Calculated properties

The reaction In-O + H2S → In-SH + H-O of one molecule with one In-O bond in InGaZnO<sub>4</sub> (amorphous) (at a typical 2.12 Å In–O bond (attacked In with CN = 5 to O, leaving O bound to 4 In, angles 90°, 99° and 117° to the bond), final state) was studied in r²SCAN+rVV10 (remark: a learned potential made the glass; other bonds change too; the attacked bond doesn't fully break), where its Bader charge of the attacked In equals 1.90 e, its Bader charge of the leaving O equals -1.29 e, its Bader charge of the molecule's S equals -0.39 e and its Bader charge of the transferred H equals 0.61 e.
Within r2SCAN, Hf<sub>0.5</sub>Zr<sub>0.5</sub>O<sub>2</sub>:Be (Pca2₁, 3.12% cation-site substitution, 1.56% of O sites vacant for charge balance) ((001) film, equibiaxial strain +2%, one SQS realization (Zr<sub>16</sub>Hf<sub>15</sub>BeO<sub>63</sub>), lowest unconstrained path found for polarization switching in 32 f.u.) (remark: not checked against measurements; the path passes a structure below both polar states) is found to have a switching barrier of 9.4 meV per formula unit.
wurtzite AlN with Fe on 16.7% of the cation sites (stress-free, one quasi-random Al40Fe8N48 cell, uniform polarization reversal through the layered hexagonal structure) was studied in PBEsol (remark: not checked against measurements; an electronic state is unsure), where its switching barrier equals 135.5 meV per formula unit and its energy of the reversed state relative to the start, with the dopants left in place equals 0.0 meV per formula unit.
Within HSE06 on r²SCAN geometries, an O atom (bonded to 4 Zn; 2.58 Å from the defect) at an O vacancy (charge 0; the missing O was bonded to 4 Zn; nearest metals Zn at 1.6 Å, Zn at 1.9 Å, Zn at 1.9 Å, Zn at 3.0 Å and In at 3.6 Å) in amorphous 1:1:4 indium-gallium-zinc oxide (remark: such values missed their lab check; a learned potential made the glass) is found to have a quadrupole coupling C_Q of ¹⁷O of 1.44 MHz.
A Zn atom (bonded to 4 O at 1.97 to 2.07 Å) in amorphous oxide of Ga and Zn in the atomic ratio 5:1 (sample 4, generated by quenching, no defect introduced) was studied in LAK on r²SCAN geometries (remark: such values missed their lab check; a learned potential made the glass), where its quadrupole coupling C_Q of ⁶⁷Zn equals -11.7 MHz.
Within r²SCAN+rVV10 on rev-vdW-DF2 geometries, an ordered monolayer of the thiol C12H23F3S (R-SH → RS* + H*, R = 12,12,12-trifluorododecyl, H* on a surface anion) on bare GaN(10-10) (4.06 molecules per nm², 2 per cell) (remark: not checked against measurements) is found to have a reaction energy per molecule (from the uncoated surface and the gas, negative if favourable) of -3.92 eV.
A Ga atom (bonded to 4 O; 3.98 Å from the defect) at an O vacancy (charge 0; the missing O was bonded to 4 In; nearest metals In at 1.7 Å, In at 1.9 Å, In at 2.3 Å, In at 2.4 Å and Ga at 3.5 Å) in amorphous oxide of In and Ga in the atomic ratio 2:1 was studied in LAK on r²SCAN geometries (remark: such values missed their lab check; a learned potential made the glass; it may ionize in a larger cell; the sign means little, as η is near 1), where its quadrupole coupling C_Q of ⁷¹Ga equals -21.9 MHz.
Within HSE06, the O interstitial at SiO<sub>2</sub>/4H-SiC interfaces on the two polar faces (0.3 Å into 4H-SiC from interface 1, Si face (0001) of 4H-SiC against SiO<sub>2</sub>, bonded to 1 C + 1 Si at charge 0 and to 4 Si at charge -2) (remark: one site in one model; one charge is only metastable; its depth differs with its charge; this method missed its lab check) is found to have a transition level above valence band of amorphous SiO2 (0/-2) of 5.76 eV and a transition level below conduction band of amorphous SiO2 (0/-2) of 1.71 eV.
Within r²SCAN+rVV10 on rev-vdW-DF2 geometries, an ordered monolayer of the alcohol C10H5F17O (R-OH → RO* + H*, R = 1H,1H,2H,2H-perfluorodecyl, H* on a surface anion) on uncoated wurtzite-phase ZnO (10-10) (coverage 2.39 molecules nm⁻², 2 per surface cell) (remark: not checked against measurements; protons moved, so the layer isn't quite the equation's product) is found to have a reaction energy per molecule (from the uncoated surface and the gas, negative if favourable) of -2.24 eV.
A C atom (bonded to 3 H and C; one of 3 alike) of intact adsorbed dicobalt hexacarbonyl tert-butylacetylene on p(2×2) asymmetric-dimer reconstruction of clean Ge(100) (areal coverage of 0.78 per square nanometer) was studied in HSE06 ΔSCF on r²SCAN+rVV10 geometries (remark: not checked against measurements; partly dissociated, with a bond stretched by over 18%), where its core-level C 1s binding-energy shift (relative to C bonded to 3 H and C in gaseous CCTBA) equals -1.58 eV.
Within harmonic transition-state theory on rev-vdW-DF2, the reaction Ru(tmm)(CO)3* → Ru(CH2C(CH)CH2)(CO)3* + H* on Al-terminated RuAl(100) precovered with 16.1 H per nm² (1.61 nm² cell, tmm: trimethylenemethane) (remark: this method missed its lab check on clean surfaces' barriers; any barrier to entering the layer is left out; may be too fast, as any rise to the separated fragments isn't counted) is found to have a log10 of the reaction probability per collision from the gas (300 °C, if the layer doesn't block it) of 0.0.
Within r²SCAN on HSE06 geometries, Al on Si's site next to Mg on Si's site in 4H-SiC (space group P63mc) (4H polytype, charge 0, spin 3/2, on the hexagonal site of Si and the quasi-cubic site of Si, about Cs symmetry, nucleus: Si with 4 C at 1.86 to 1.89 Å, 3.69 Å from the atom with the most spin, mean of 2 alike) (remark: the isotropic part lacks core polarization) is found to have an isotropic ²⁹Si hyperfine coupling a of 8.03 MHz and an axial ²⁹Si hyperfine coupling b (A∥ = a + 2b) of -0.48 MHz.
N_O near the a-HfO<sub>2</sub>/a-In<sub>3</sub>GaZn<sub>2</sub>O<sub>8</sub> interface (0.5 Å into the a-In<sub>3</sub>GaZn<sub>2</sub>O<sub>8</sub> from interface 1) was studied in HSE06 (remark: one site in one model; the glass itself may hold the carrier; includes a wider rearrangement of the stack; this method missed its lab check), where its transition level above valence band of amorphous In3GaZn2O8 (+5/0) equals 1.59 eV and its transition level above valence band of amorphous In3GaZn2O8 (0/-1) equals 1.87 eV.
the reaction Ir(EtCp)(chd)* → Ir(cyclo[C(CHCH3)CHCHCHCH])(chd)* + H* on Ir(111) precovered with 3.7 NH per nm² (1.61 nm² cell, chd: 1,3-cyclohexadiene) was studied in RPBE//rev-vdW-DF2 (remark: the layer has a lower arrangement that the search missed; the search may have missed a lower arrangement of the layer; it binds differently on the clean surface), where its energy of the transition state less that on the clean surface, both relative to the gas equals 0.78 eV.
An added N atom (bonded to 1 Al at 1.84 Å, 2 Hf at 2.04 to 2.10 Å and 1 Ti at 2.44 Å; 1.6 Å into the amorphous HfO2 from the electrode's outer plane) at N on O's site (1.6 Å into the amorphous HfO2 from the electrode's outer plane) in a stack of amorphous HfO<sub>2</sub> layer between (001)-oriented Ti<sub>3</sub>AlC electrodes was studied in PBEsol ΔSCF on r²SCAN geometries (remark: atoms' shifts narrowly missed their lab check; one small model of the interface; the stack's own moments are left out; the oxide's binding energies are probably too high), where its core-level N 1s binding energy (from the Fermi level, calibrated to one measured line) equals 396.43 eV.
Within r²SCAN-D4/SMD//B3LYP-D4, ethylenediamine-assisted hydrolysis of the Si–C bond in the low-k organosilicate cluster model Si(OH)<sub>2</sub>F–CH<sub>3</sub> in aqueous solution (3 added explicit waters, c(etchant) = 1 mol/L, along the associative path) (remark: this method missed its lab check; the change with temperature is unreliable) is found to have a log10 of the Eyring rate per bond in s⁻¹ (80 °C, 1 mol/L of etchant) of -5.7.